Mg4MnN8Nb3 in R-3m by r2SCAN → plasma frequency 3.60 eV, rms Fermi velocity 3.81 ×10⁵ m/s, resistivity times mean free path 15.7 ×10⁻¹⁶ Ω m², lowest plasma frequency 2.55 eV, highest plasma frequency 4.02 eV, resistivity times mean free path along best axis 12.6 ×10⁻¹⁶ Ω m²
AlBa3Ge3 in Imm2 by r2SCAN → plasma frequency 2.39 eV, rms Fermi velocity 4.24 ×10⁵ m/s, resistivity times mean free path 37.6 ×10⁻¹⁶ Ω m², lowest plasma frequency 0.83 eV, highest plasma frequency 3.59 eV, resistivity times mean free path along best axis 16.9 ×10⁻¹⁶ Ω m²
AgCaScSn in F-43m by r2SCAN → plasma frequency 3.49 eV, rms Fermi velocity 4.50 ×10⁵ m/s, resistivity times mean free path 20.0 ×10⁻¹⁶ Ω m²
Cu6MnSe8W in P-4m2 by r2SCAN → plasma frequency 0.92 eV, rms Fermi velocity 1.89 ×10⁵ m/s, resistivity times mean free path 123 ×10⁻¹⁶ Ω m², lowest plasma frequency 0.49 eV, highest plasma frequency 1.07 eV, resistivity times mean free path along best axis 97.0 ×10⁻¹⁶ Ω m²
HfMg2Zn9 in R-3m by r2SCAN → plasma frequency 3.96 eV, rms Fermi velocity 5.14 ×10⁵ m/s, resistivity times mean free path 17.5 ×10⁻¹⁶ Ω m², lowest plasma frequency 3.46 eV, highest plasma frequency 4.19 eV, resistivity times mean free path along best axis 15.5 ×10⁻¹⁶ Ω m²
Bi2CaCu2O4Se2 in I4/mmm by r²SCAN+rVV10 → plasma frequency 2.65 eV, rms Fermi velocity 3.16 ×10⁵ m/s, resistivity times mean free path 24.2 ×10⁻¹⁶ Ω m², lowest plasma frequency 1.23 eV, highest plasma frequency 3.13 eV, resistivity times mean free path along best axis 18.1 ×10⁻¹⁶ Ω m²
Ba2PtAuIn4 in Amm2 by r2SCAN → plasma frequency 3.84 eV, rms Fermi velocity 5.55 ×10⁵ m/s, resistivity times mean free path 19.7 ×10⁻¹⁶ Ω m², lowest plasma frequency 3.20 eV, highest plasma frequency 4.19 eV, resistivity times mean free path along best axis 17.4 ×10⁻¹⁶ Ω m²
O3Pt2 in Cmmm by r2SCAN → plasma frequency 1.87 eV, rms Fermi velocity 2.23 ×10⁵ m/s, resistivity times mean free path 35.9 ×10⁻¹⁶ Ω m², lowest plasma frequency 1.18 eV, highest plasma frequency 2.18 eV, resistivity times mean free path along best axis 28.3 ×10⁻¹⁶ Ω m²
B2 CoSi by r2SCAN → plasma frequency 4.88 eV, rms Fermi velocity 5.55 ×10⁵ m/s, resistivity times mean free path 17.8 ×10⁻¹⁶ Ω m², spin polarisation of current 65 %
Ge2Pd6Si in P-62m by r2SCAN → plasma frequency 4.65 eV, rms Fermi velocity 7.62 ×10⁵ m/s, resistivity times mean free path 17.8 ×10⁻¹⁶ Ω m², lowest plasma frequency 4.45 eV, highest plasma frequency 5.03 eV, resistivity times mean free path along best axis 14.8 ×10⁻¹⁶ Ω m²
SmAg2Ge2 in I4/mmm by r2SCAN → plasma frequency 4.35 eV, rms Fermi velocity 8.59 ×10⁵ m/s, resistivity times mean free path 22.9 ×10⁻¹⁶ Ω m², lowest plasma frequency 3.88 eV, highest plasma frequency 4.56 eV, resistivity times mean free path along best axis 22.2 ×10⁻¹⁶ Ω m²
B6C3NbTh2 in P6/mmm by r2SCAN → plasma frequency 3.20 eV, rms Fermi velocity 4.15 ×10⁵ m/s, resistivity times mean free path 23.8 ×10⁻¹⁶ Ω m², lowest plasma frequency 2.91 eV, highest plasma frequency 3.72 eV, resistivity times mean free path along best axis 19.1 ×10⁻¹⁶ Ω m²
La5SnZn4 in P4/mmm by r2SCAN → plasma frequency 3.31 eV, rms Fermi velocity 3.92 ×10⁵ m/s, resistivity times mean free path 21.2 ×10⁻¹⁶ Ω m², lowest plasma frequency 2.60 eV, highest plasma frequency 3.61 eV, resistivity times mean free path along best axis 17.9 ×10⁻¹⁶ Ω m²
CaGe4Ni2Y in Amm2 by r2SCAN → plasma frequency 4.77 eV, rms Fermi velocity 6.74 ×10⁵ m/s, resistivity times mean free path 15.0 ×10⁻¹⁶ Ω m², lowest plasma frequency 3.55 eV, highest plasma frequency 5.49 eV, resistivity times mean free path along best axis 11.1 ×10⁻¹⁶ Ω m²
HfZr5Zn6 in Cmmm by r2SCAN → plasma frequency 1.95 eV, rms Fermi velocity 4.11 ×10⁵ m/s, resistivity times mean free path 55.3 ×10⁻¹⁶ Ω m², lowest plasma frequency 1.93 eV, highest plasma frequency 1.97 eV, resistivity times mean free path along best axis 53.7 ×10⁻¹⁶ Ω m²
Sc2PdB6 in Pbam by r2SCAN → plasma frequency 2.59 eV, rms Fermi velocity 2.90 ×10⁵ m/s, resistivity times mean free path 22.8 ×10⁻¹⁶ Ω m², lowest plasma frequency 2.01 eV, highest plasma frequency 3.36 eV, resistivity times mean free path along best axis 14.3 ×10⁻¹⁶ Ω m²